First-principles data

formula	case	method	remark	result
InGaZnO4 in a low-density amorphous state at 5.53 g/cm³	In atom (bonded to 6 O; 3.57 Å from the defect) at an O vacancy holding two H (charge 0; as two H on metals; the missing O was bonded to 3 In and 1 Ga; nearest metals Ga at 1.9 Å, In at 2.3 Å, In at 2.4 Å, In at 2.8 Å and In at 3.6 Å)	HSE06 on r²SCAN geometries	such values missed their lab check, which had only other elements; a learned potential made the glass; includes a lasting rearrangement of the glass	¹¹⁵In nuclear quadrupole coupling constant (C_Q) 104 MHz
HCl on Al/Rh-terminated RhAl(110)	-	rev-vdW-DF2	some starts fell apart, so it may be short-lived	Cl–H bond length in the adsorbate 1.33 Å